Computed values

- Sc4InC2S (space group P-6m2), (11-20) surface, 8.4 Å film: vdW-DF3-opt1 (remark: doubtful) average DOS within approximately ±0.2 eV of the Fermi level 0.410 states/eV per atom
- Sc-Pt-In compound Sc4PtIn3 (space group P4/mmm, #123): r²SCAN+SOC average DOS within approximately ±0.2 eV of the Fermi level 0.722 states/eV per atom
- Mg-Pt-In compound MgPt2In (space group I4/mmm, #139), (100)-oriented surface, t_film = 8.3 Å: HSE (remark: doubtful) average DOS within approximately ±0.2 eV of the Fermi level 0.317 states/eV per atom
- Au-Ag-Al compound Au8Ag3Al2 (space group Cmmm, #65), (010)-oriented surface, t_film = 22.4 Å: TM average DOS within approximately ±0.2 eV of the Fermi level 0.323 states/eV per atom
- V-Rh-Ga compound VRh2Ga (space group I4/mmm, #139), (100)-oriented surface, t_film = 3.9 Å: HISS average DOS within approximately ±0.2 eV of the Fermi level 0.170 states/eV per atom, spin polarization near the Fermi level -40.02 %, largest local magnetic moment (spin contribution) 2.178 μB
- ordered Sc2CS0.5Se0.5 (space group P-6m2, #187): GGA-PBEsol average DOS within approximately ±0.2 eV of the Fermi level 0.106 states/eV per atom, Hill-averaged shear modulus G_H 92.17 GPa, Hill Young's modulus E_H 223.5 GPa, elastic constant C11 244.2 GPa, elastic constant C12 70.78 GPa, elastic constant C13 68.28 GPa
- Au3InGaSb (space group P21/m), (001) surface, 8.1 Å film: DFT-LDA average DOS within approximately ±0.2 eV of the Fermi level 0.356 states/eV per atom
- Ti6O (space group Cmmm), (010) surface, 4.1 Å film: v2-sregTM average DOS within approximately ±0.2 eV of the Fermi level 1.588 states/eV per atom
- Ta-W-Mo compound TaWMo2 (space group Immm, #71): HSE average DOS within approximately ±0.2 eV of the Fermi level 0.334 states/eV per atom, ⟨v_F⟩ 8.724 10⁵ m/s
- YRuSi (space group P4/nmm), (100) surface, 6.2 Å film: r²SCAN average DOS within approximately ±0.2 eV of the Fermi level 0.692 states/eV per atom
- strontium magnesium gallium germanide (SrMgGaGe2) (space group I-4m2, #119), (100)-oriented surface, t_film = 6.5 Å: GGA-PBEsol average DOS within approximately ±0.2 eV of the Fermi level 0.435 states/eV per atom
- Co (space group P6/mmm): HISS (remark: doubtful: the cells may be in different spin or electronic states, so their differences needn't come from the stated change) average DOS within approximately ±0.2 eV of the Fermi level 0.431 states/eV per atom, spin polarization near the Fermi level -55.28 %, largest local magnetic moment (spin contribution) 2.094 μB [measured: Co (phase not stated): ordered moment = 1.71 μB (for Co, spin moment, 3d plus 4s, neutron diffraction)]
- Ti-Nb-In compound Ti2NbIn (space group P4/mmm, #123), (110)-oriented surface, t_film = 9.4 Å: WC average DOS within approximately ±0.2 eV of the Fermi level 1.360 states/eV per atom
- La5CS4 (space group I4/m), (110) surface, 12.9 Å film: HSE average DOS within approximately ±0.2 eV of the Fermi level 0.352 states/eV per atom
- tricobalt boride (Co3B) (space group Pnma, #62), (100)-oriented surface, t_film = 5.1 Å: r²SCAN average DOS within approximately ±0.2 eV of the Fermi level 0.670 states/eV per atom, spin polarization near the Fermi level -41.24 %, largest local magnetic moment (spin contribution) 1.900 μB
- magnesium palladium antimonide (Mg2Pd3Sb), (11-20)-oriented film, thickness ≈ 9 Å, indices referred to the ordered cell, Ca substituted for the outermost Mg: GGA-PBEsol average DOS within approximately ±0.2 eV of the Fermi level 0.417 states/eV per atom
- Mg2Pd2In3 (space group C2/m): r²SCAN average DOS within approximately ±0.2 eV of the Fermi level 0.266 states/eV per atom
- SnVS2Se2 (space group Pm, #6): DFT-LDA average DOS within approximately ±0.2 eV of the Fermi level 0.495 states/eV per atom, spin polarization near the Fermi level 47.75 %, largest local magnetic moment (spin contribution) 0.717 μB
- Nb3Au (space group P4/mmm), (110) surface, 9.5 Å film: HISS (remark: doubtful) average DOS within approximately ±0.2 eV of the Fermi level 0.735 states/eV per atom
- ZrTi6Ge4 (space group R-3m), (0001) surface, 21.1 Å film: GGA-PBEsol average DOS within approximately ±0.2 eV of the Fermi level 1.066 states/eV per atom
- Sc-Pt-In compound Sc3Pt4In (space group R-3m, #166), (10-10)-oriented surface, t_film = 6.6 Å: r²SCAN average DOS within approximately ±0.2 eV of the Fermi level 0.544 states/eV per atom
- vanadium molybdenum silicide (VMoSi) (space group P-62m, #189), (10-10)-oriented surface, t_film = 11.5 Å: r²SCAN+SOC average DOS within approximately ±0.2 eV of the Fermi level 0.689 states/eV per atom
- vanadium molybdenum carbide (VMoC) (space group P3m1, #156), (11-20)-oriented surface, t_film = 4.4 Å: HSEsol average DOS within approximately ±0.2 eV of the Fermi level 0.466 states/eV per atom
- Mg-Cu-Zn compound Mg6CuZn (space group I4/mmm, #139), (100)-oriented surface, t_film = 6.6 Å: HSE average DOS within approximately ±0.2 eV of the Fermi level 0.369 states/eV per atom
- Ta-Ni-Ga compound TaNiGa (space group P-6m2, #187), (11-20)-oriented surface, t_film = 6.2 Å: r²SCAN average DOS within approximately ±0.2 eV of the Fermi level 0.915 states/eV per atom
- hafnium germanide (Hf2Ge) (space group I4/mcm, #140), (101)-oriented surface, t_film = 4.1 Å: HSE average DOS within approximately ±0.2 eV of the Fermi level 0.504 states/eV per atom
- tantalum molybdenum nitride (Ta2MoN3) (space group P-62m, #189), (10-10)-oriented surface, t_film = 13.4 Å: GGA-PBEsol average DOS within approximately ±0.2 eV of the Fermi level 0.492 states/eV per atom
- Ba-Zn-Al compound BaZnAl3, (100)-oriented film, approx. thickness 13 Å, Mg instead of the outermost Zn: HSE average DOS within approximately ±0.2 eV of the Fermi level 0.356 states/eV per atom
- FeIr2Pt, (100) film, about 8 Å thick, with Mn for the outermost Fe: r²SCAN average DOS within approximately ±0.2 eV of the Fermi level 0.819 states/eV per atom, spin polarization near the Fermi level -5.27 %, largest local magnetic moment (spin contribution) 3.980 μB
- La-Ru-Al compound La2Ru2Al (space group Immm, #71): MVS average DOS within approximately ±0.2 eV of the Fermi level 0.614 states/eV per atom
- Sc3Cu (space group Immm), (010) surface, 9.5 Å film: r²SCAN+D3(BJ) average DOS within approximately ±0.2 eV of the Fermi level 1.580 states/eV per atom
- (100) GeSiC surface (space group I-4m2, #119), t_film = 6.6 Å: GGA-PBEsol average DOS within approximately ±0.2 eV of the Fermi level 0.212 states/eV per atom